Simulation summary

r2SCAN gives the Ga2AlB2As5(11-20) surface (space group R3m, rhombohedral) (3.7 Å film) an electron affinity χ of 3.91 eV.
r2SCAN+rVV10 gives a sheet of LiSO3F (space group C2/m) (2 layers) an electron affinity χ of 1.50 eV.
LDA predicts that a 2D slab of Sn3Se3S (space group P21/m, monoclinic) (1 layer) has an electron affinity χ of 4.83 eV.
LDA gives a sheet of Pt3Se4Te2 (space group Cm) (2 layers) (remark: doubtful) an electron affinity χ of 4.43 eV.
r2SCAN+D3(BJ) predicts that a 2D slab of NpI3 (space group Cmcm, orthorhombic) (3 layers) has an electron affinity χ of 4.14 eV.
r2SCAN+rVV10 predicts that the KHBr2(11-20) surface (space group P63/mmc, hexagonal) (12.8 Å film) has an electron affinity χ of 1.43 eV.
PBEsol predicts that the (100) surface of MgCu2SiS4 (space group I-42m) (13.4 Å film) has an electron affinity χ of 4.52 eV.
vdW-DF3-opt2 predicts that the LiGaO2(110) surface (space group I-42d, tetragonal) (9.5 Å film) has an electron affinity χ of 3.83 eV.
HSE06 predicts that the Rb2OsO4(101) surface (space group I-42m, tetragonal) (10.2 Å film) has an electron affinity χ of 2.54 eV.
PBEsol+U predicts that the (010) surface of Cr2O3 (space group Immm) (7.7 Å film) (remark: not the ground state) has an electron affinity χ of 3.88 eV. In experiments on Cr2O3 (R-3c), the electron affinity is 3.93 eV.
HSE06 predicts that the Mg2V3O8(100) surface (space group C2/m, monoclinic) (4.9 Å film) has an electron affinity χ of 1.88 eV.
r2SCAN+rVV10 gives the CdO(111) surface (space group Pm-3n, cubic) (5.4 Å film) an electron affinity χ of 4.44 eV.
rev-vdW-DF2 predicts that a 2D slab of ZrS2Br2 (space group P-1, triclinic) (1 layer) has an electron affinity χ of 4.77 eV.
LDA predicts that a 2D slab of HfSn2S3Se3 (space group R3, rhombohedral) (1 layer) (remark: doubtful) has an electron affinity χ of 5.88 eV.
PBEsol gives the rutile GeO2(100) surface (8.9 Å film) an electron affinity χ of 6.18 eV.
EV93 gives a 2D slab of Nb2W2O11 (space group R-3m, rhombohedral) (1 layer) an electron affinity χ of 5.96 eV.
r2SCAN+D3(BJ) predicts that a 2D slab of Bi2Sb4S3Te6 (space group Cm, monoclinic) (2 layers) (remark: doubtful) has an electron affinity χ of 4.55 eV.
HISS gives the TlInF3(010) surface (space group C2/m, monoclinic) (6.5 Å film) an electron affinity χ of 2.90 eV.
r2SCAN gives the PbTi2O5(100) surface (space group Pmmn, orthorhombic) (9.3 Å film) an electron affinity χ of 2.80 eV.
PBEsol gives the Cs2RbI3(100) surface (space group Immm, orthorhombic) (10.6 Å film) an electron affinity χ of 1.69 eV.
r2SCAN predicts that the (0001) surface of Bi2Se3 (space group R-3c) (13.0 Å film) has an electron affinity χ of 3.82 eV.
HISS gives the Pb3Sn3SeTe5(110) surface (space group P2/m, monoclinic) (7.7 Å film) an electron affinity χ of 4.09 eV.
HSE06 predicts that the Te_Se defect (site 4 of 5) in a sheet of Ga6Se5S (1 in 15) (remark: doubtful) has an electron affinity χ of 3.43 eV.
HSE06 predicts that the SrTa2O6(11-20) surface (space group P-31m, trigonal) (7.9 Å film) has an electron affinity χ of 2.63 eV.